First-principles data

Fm-3m Pd(100) on F-43m BN(110) by r²SCAN+rVV10 (remark: this method failed a lab check: work of separation) → work of separation per unit area 1.89 J/m²
orthorhombic Fe3Al2Si4 (010)/orthorhombic LaYO3 (001) junction by r²SCAN+rVV10 (remark: this method failed a lab check: work of separation) → work of separation per unit area 2.33 J/m²
B1 TbTe (100)/fcc Cu (111) junction, lattice match 2 by r²SCAN+rVV10 → work of separation per unit area 1.75 J/m², shortest interatomic distance across the interface 2.71 Å, contact potential difference Φ(TbTe) − Φ(Cu) -1.72 eV
Pm-3m KHgF3(100) on P4/nmm BaZrN2(001) by r²SCAN+rVV10 → work of separation per unit area 2.29 J/m², shortest interatomic distance across the interface 2.06 Å, interface dipole Δ 1.91 eV
R-3m KYS2(10-14) on F-43m InP(110) by r²SCAN+rVV10 → work of separation per unit area 0.640 J/m², shortest interatomic distance across the interface 2.67 Å, interface dipole Δ -1.51 eV
Fm-3m Co(100) on Cmcm ZrGe2(010) by r²SCAN+rVV10 → work of separation per unit area 3.54 J/m², shortest interatomic distance across the interface 2.49 Å, contact potential difference Φ(Co) − Φ(ZrGe2) 0.865 eV
CaF2-type NiSi2 (111)/hexagonal Pt2Si3 (0001) junction by r²SCAN+rVV10 → work of separation per unit area 2.90 J/m², shortest interatomic distance across the interface 2.57 Å, contact potential difference Φ(NiSi2) − Φ(Pt2Si3) 0.408 eV
tetragonal VNi3 (101)/cubic InAs (110) junction by r²SCAN+rVV10 (remark: this method failed a lab check: work of separation) → work of separation per unit area 3.28 J/m²
SnO (001) (litharge type) with a CuAu (101) overlayer by r²SCAN+rVV10 (remark: this method failed a lab check: a work of adhesion's change between two substrates) → interface separation energy 1.05 J/m², effective work of adhesion min(W_sep, 2γ_metal) 1.05 J/m², contact angle (CA) 105 degrees
orthorhombic Cr3C2 (001)/cubic Si (100) junction by r²SCAN+rVV10 (remark: this method failed a lab check: work of separation) → work of separation per unit area 3.20 J/m²
Ti(0001) on AlF3(01−12) (rhombohedral trifluoride structure) by r²SCAN+rVV10 (remark: this method failed a lab check: a work of adhesion's change between two substrates) → interface separation energy 1.39 J/m², effective work of adhesion min(W_sep, 2γ_metal) 1.39 J/m², contact angle (CA) 115 degrees
orthorhombic Na2PtO2 (001)/tetragonal SnO2 (100) junction, lattice match 2 by r²SCAN+rVV10 → work of separation per unit area 1.76 J/m², shortest interatomic distance across the interface 2.22 Å, interface dipole Δ -4.45 eV
trigonal IrGe4 (0001)/high-temperature BaSiO3 (001) junction by r²SCAN+rVV10 (remark: this method failed a lab check: work of separation) → work of separation per unit area 0.836 J/m²
hexagonal PrBr3 (10-10)/cubic GaAs (110) junction, lattice match 3 by r²SCAN+rVV10 → work of separation per unit area 0.184 J/m², shortest interatomic distance across the interface 2.68 Å, interface dipole Δ -0.0990 eV
bct In (101)/orthorhombic Cu3Ge (100) junction, lattice match 4 by r²SCAN+rVV10 → work of separation per unit area 1.53 J/m², shortest interatomic distance across the interface 2.65 Å, contact potential difference Φ(In) − Φ(Cu3Ge) -0.851 eV
body-centered cubic Li (100)/tetragonal WSi2 (001) junction, lattice match 2 by r²SCAN+rVV10 → work of separation per unit area 2.14 J/m², shortest interatomic distance across the interface 2.39 Å, contact potential difference Φ(Li) − Φ(WSi2) -1.51 eV
InSe (0001) [P6_3/mmc]/cubic Tl2PtCl6 (111) junction by r²SCAN+rVV10 → work of separation per unit area 0.259 J/m², shortest interatomic distance across the interface 3.41 Å, interface dipole Δ -0.146 eV
cubic InP (110)/rhombohedral B6As (10-11) junction by r²SCAN+rVV10 → work of separation per unit area 1.94 J/m², shortest interatomic distance across the interface 2.03 Å, interface dipole Δ -0.761 eV
Fm-3m ZrC(100) on Fm-3m ZrN(100) by r²SCAN+rVV10 → work of separation per unit area 4.13 J/m², shortest interatomic distance across the interface 2.26 Å, contact potential difference Φ(ZrC) − Φ(ZrN) 1.74 eV
R-3m LaCuO2(01-12) on Pm-3m SrTiO3(100) by r²SCAN+rVV10 → work of separation per unit area 1.74 J/m², shortest interatomic distance across the interface 1.90 Å, interface dipole Δ -1.02 eV
cubic CoSi2 (110)/cubic SiGe (110) junction by r²SCAN+rVV10 (remark: this method failed a lab check: work of separation) → work of separation per unit area 2.87 J/m²
fcc Ni (111)/cubic Nb3Pt (111) junction by r²SCAN+rVV10 → work of separation per unit area 4.14 J/m², shortest interatomic distance across the interface 2.35 Å, contact potential difference Φ(Ni) − Φ(Nb3Pt) 1.11 eV
F-43m GaN(110) on Fm-3m CeO2(110) by r²SCAN+rVV10 → work of separation per unit area 1.23 J/m², shortest interatomic distance across the interface 1.89 Å, interface dipole Δ 2.01 eV
t-HfO2 (001)/rhombohedral NaYS2 (10-14) junction by r²SCAN+rVV10 → work of separation per unit area 0.714 J/m², shortest interatomic distance across the interface 2.29 Å, interface dipole Δ 0.659 eV